compound & space group & case & theory & remark & result \\
\hline
Si(100)-(2×1):H with one H on each dimer atom & - & etch step (*Ge)2(*GeH)SiF + HF(g) + H2O(g) → (*Ge)(*GeH)SiF2 + *GeH + H2O(g) (HF breaking the Si-Ge back bond, with H2O as the proton's relay; Ge in place of three of the site's Si neighbours), 1.18 nm² surface cell & r2SCAN+rVV10 & the saddle covers only a later part of the step & lower limit of the imaginary vibrational frequency at the transition state 190 cm⁻¹ \\
a-Al2O3 (7.2 OH/nm²) & - & C atom (bonded to 2 H and 2 F) of intact adsorbed CH2F2, surface concentration Γ = 0.90 nm⁻² & HSE06 ΔSCF on r2SCAN+rVV10 geometries & not checked against measurements; one small patch, and a learned potential made the glass; the surface is metastable, as it has a lower form; less sure, as electrons probably drifted into a level that the hole pulls down & ΔBE(C 1s) vs. C bonded to 2 H and 2 F in CH2F2(g) -0.47 eV \\
amorphous InGaZnO4 with a low mass density of 5.24 g cm⁻³ & - & Ga atom (bonded to 4 O; 3.67 Å from the defect) at an O vacancy (charge +2; the missing O was bonded to 2 Ga and 1 Zn; nearest metals Zn at 1.7 Å, Ga at 2.6 Å, Ga at 2.8 Å, Ga at 3.6 Å and Ga at 3.7 Å) & HSE06 on r2SCAN geometries & such values missed their lab check; a learned potential made the glass; includes a lasting rearrangement of the glass & ⁷¹Ga quadrupole coupling C_Q (eQV_zz/h) 23.6 MHz \\
rhombohedral YOF & R-3m & Hf on Y's site & DD-RSH-CAM & spin-orbit coupling matters here, and is left out; less sure for a partly filled d or f shell; a charge may not be stable; the carriers may be the host's own; the host's gap may be too wide; this method missed its lab check & E(0/1−) - E_VBM 7.37 eV; E_CBM - E(0/1−) 1.16 eV \\
wurtzite-type Al0.67Sc0.33N with yttrium substituted on 8.33% of the cation sites & - & (0001) film, in-plane biaxial strain -2%, a single quasi-random Al28Sc16Y4N48 configuration, best (lowest) unconstrained path found for reversing P in 48 f.u. & r2SCAN+rVV10 & not checked against measurements & ΔE_sw (switching barrier) 73.7 meV per formula unit \\
I in place of one Al atom in the top plane of the Al/Sc-terminated Al3Sc(111) surface & - & I relaxes off the site & r2SCAN+rVV10 on rescaled rev-vdW-DF2 geometries & the same calculation in rev-vdW-DF2 missed its lab check on pure metals & ΔE for host + HI(g) → host with I replacing one Al + ½ H2(g) + Al(s) -0.90 eV; E_segr from a like site at 4.9 Å depth to this site (negative if exothermic) -3.20 eV \\
a-In–Ga–Zn–O with cation ratio In:Ga:Zn = 4:1:1 & - & In atom (with a share of the trapped electrons; neighbours O at 2.15, 2.15, 2.22 and 2.30 Å; nearest metal In at 2.98 Å; 1.91 Å from the defect) at an O vacancy (charge 0; the missing O was bonded to 4 In; nearest metals In at 1.7 Å, In at 1.9 Å, In at 2.4 Å, In at 2.7 Å and In at 3.5 Å) & HSE06 on r2SCAN geometries & such values missed their lab check, which had only other elements; a learned potential made the glass & ¹¹⁵In NQCC (C_Q) 310 MHz; asymmetry parameter η of the electric field gradient tensor 0.51 \\
gas-phase reaction SiCl3(NEtMe) → SiHCl3 + MeN=CHMe & - & - & ωB97M(2)//PBE0-D3(BJ) & not checked against measurements & enthalpy of activation at 298 K (one step) 290.0 kJ mol⁻¹ \\
EtOH adsorbed on bare Cu2O(111) & - & adsorbed without dissociation, 0.81/nm² & r2SCAN+rVV10 & - & energy cost of deforming the surface to its adsorbed geometry 0.42 eV; deformation energy of the adsorbate 0.05 eV; adsorbate-surface interaction energy E_int at the adsorbed geometry -1.79 eV; E_ads,nl (nonlocal dispersion part of the adsorption energy) -0.26 eV \\
Al_4 cluster on the clean GaN(10-10) surface & - & not reacted with the substrate & rev-vdW-DF2 & the same calculation in r2SCAN+rVV10 missed its lab check; the program warned about an electronic state & energy of the heaped or upright form less the flat-lying form 1.92 eV \\
tantalum carbide & #225 & Ni diffusion via vacancies, on the Ta sublattice, in a pair with one Ta vacancy & RPBE on r2SCAN geometries & the same calculation in r2SCAN missed its lab check; a lower path may be missing & E_a for diffusion at constant c_v 3.78 eV \\
single Co atom adsorbed on clean TiC(100) & - & - & rev-vdW-DF2 & the same calculation in r2SCAN+rVV10 missed its lab check on metal adatoms & E_ad, free-atom reference (negative for exothermic adsorption) -3.388 eV \\
B2 IrAl & Pm-3m & - & PBEsol + Boltzmann transport with electron-phonon scattering & the same calculation in r2SCAN missed its lab check on Hall coefficients for a constant mean free path & normal Hall coefficient at 295 K (low field, negative for n-type conduction) 1.95 ×10⁻¹⁰ m³/C; lattice-scattering-limited Hall mobility at 295 K 60 cm2/V·s \\
α-germanium & - & C interstitial, total magnetization (μB): 0 for q = 0, 1 for q = -1 & HSE06 & the spin is unsure; a lower electronic state was found; the carrier changes its orbital on the way; one vibration describes it poorly; from an extrapolated curve; such barriers missed their lab check, and real ones can be far lower & classical electron capture barrier at charge 0 from the configuration coordinate diagram 0.30 eV \\
a-In–Ga–Zn–O with cation ratio In:Ga:Zn = 2:1:3 & - & In atom (bonded to 6 O at 2.12 to 2.35 Å), quenched sample no. 1, free of defects & LAK on r2SCAN geometries & such values missed their lab check, which had only other elements; a learned potential made the glass & ¹¹⁵In NQCC (C_Q) 223 MHz \\
isolated system of one neutral germanium atom and one neutral niobium atom & - & lowest state found, referenced to the free atoms & scalar-relativistic PBE0 & not checked against measurements & interaction energy ΔE_int at 2.2 Å -2.039 eV \\